DFT results

At the LAK ΔSCF on r2SCAN geometries level, the nearest metal to an H on metal at interstitial H (charge -1) in amorphous InGaZnO4 (remark: not checked against measurements; a learned potential made the glass; without the cell's charged background, about 0.2 eV higher per unit of positive charge; some sites aren't minima in HSE06; some sites include a lasting rearrangement of the glass; most sites probably have a lower form) shows a core-level Ga 2p binding-energy shift (relative to its element's mean in the defect-free film, mean over 17 sites where that is Ga) of -0.18 eV, a core-level Ga 2p binding-energy shift (relative to its element's mean in the defect-free film, lowest of 17 sites where that is Ga) of -0.49 eV, a core-level Ga 2p binding-energy shift (relative to its element's mean in the defect-free film, highest of 17 sites where that is Ga) of 0.48 eV, a core-level Ga 2p binding-energy shift (relative to its element's mean in the defect-free film, mean over the 8 sites where it's bonded to 3 O and 1 H) of -0.09 eV and a core-level Ga 2p binding-energy shift (relative to its element's mean in the defect-free film, mean over the 7 sites where it's bonded to 4 O and 1 H) of -0.24 eV. At the r2SCAN+rVV10 level, a free-standing (100) film of 6 cation layers cut from monoclinic (P21/c) HfO2 (with 2 NH3 taken up on each face per 27 Å² cell) (remark: not checked against measurements) shows a change from the bulk in the spacing between cation layers 1 and 2 (counted from the surface, mean of both faces) of -1.4 %, a change from the bulk in the spacing between cation layers 2 and 3 (counted from the surface, mean of both faces) of 0.1 % and a change from the bulk in the spacing between cation layers 3 and 4 (counted from the surface, mean of both faces) of -0.2 %. According to ωB97M-V/SMD//B3LYP-D4, the second transition state in the aqueous cleavage of the Ge-Si bond of GeH(GeH3)(SiH3)-SiH3 (a cluster model of SiGe) by water (3 further explicit waters, in pure water, direct path with no adduct; at this point: 2 H transfers) has an intrinsic atomic orbital charge on the central Ge of 0.49 e and an intrinsic atomic orbital charge on the leaving Si of -0.26 e. At the r2SCAN + spin-orbit coupling + Boltzmann transport with a constant mean free path level, tetragonal Pt2Si (relaxed using the r2SCAN functional) (remark: the same calculation in r2SCAN missed its lab check; the mean Hall coefficient's sign depends on the scattering that is assumed; so anisotropic that a polycrystal's value can lie far from the mean) shows an ordinary weak-field Hall coefficient at 295 K (negative if electron-like) (field along a) of -0.460 ×10⁻¹⁰ m³/C, an ordinary weak-field Hall coefficient at 295 K (negative if electron-like) (field along c) of 1.55 ×10⁻¹⁰ m³/C and an ordinary weak-field Hall coefficient at 295 K (negative if electron-like) (averaged over directions) of 0.211 ×10⁻¹⁰ m³/C. At the HISS level, Se substituting for O in low quartz (SiO2) (spin state with total moment 1 μB for defect charge +1 and 0 μB for defect charge 0) shows a mass-weighted displacement ΔQ between the charge states (+1/0) of 1.78 amu^½ Å and a largest displacement of an atom between the charge states (+1/0) of 0.12 Å. According to ωB97M-V//ωB97X-D3(BJ), gaseous SiH3(CF3) (name: (trifluoromethyl)silane) (remark: not checked against measurements; the ion is at best metastable) has an adiabatic ionization energy of 10.82 eV and an anion vertical detachment energy of 1.31 eV. At the optB88-vdW//rev-vdW-DF2 level, the reaction CH3OH* + Cl* → CH3O* + HCl* on Mo(110) (remark: the same calculation in rev-vdW-DF2 missed its lab check; probably too high; no saddle, and the path may rise further) shows an energy of the proposed path's top above the separately adsorbed reactants of 1.26 eV. At the DD-PBE0 on r2SCAN+rVV10 geometries level, a (110) superlattice of rutile TiO2 and SnO2 (2 and 2 cation planes in turn, stress-free, space group P-1) (remark: not checked against measurements) shows a theoretical band gap of 3.64 eV. According to RPBE//rev-vdW-DF2, the reaction MoO(OH)* + H* → MoO* + H2O* on Mo/Si-terminated tetragonal MoSi2(110) (remark: this method puts whole depositions too far uphill) has a reaction energy (each species adsorbed separately) of 1.39 eV. According to LDA on r2SCAN+rVV10 geometries, a shorted capacitor of tetragonal (P4mm) BaTiO3 (001) between Co-ended CoAl(001) electrodes (17 cation planes thick, ending in TiO2, CsCl-type CoAl strained to fit the film, abrupt single-domain model) (remark: not checked against measurements; carriers spilled into the film in r2SCAN+rVV10, so barriers and fields reflect a pinned band edge, not the interface) has an out-of-plane electric field in the film (negative if it opposes the polarization) of -1.8 MV/cm. At the HSE06 level, Mn substituting for Si in zinc-blende SiGe (ordered alloy, ground-state structure in each charge state) (remark: not checked against measurements) shows an isotropic principal value of the elastic dipole (positive if it expands the crystal) (charge -2, Fermi level at the valence band top) of 4.7 eV. According to PBEsol, Ni1 Sc1 in Pm-3m (relaxed using the r2SCAN functional) has a product ρλ of resistivity and mean free path (constant mean free path) of 7.22 ×10⁻¹⁶ Ω m².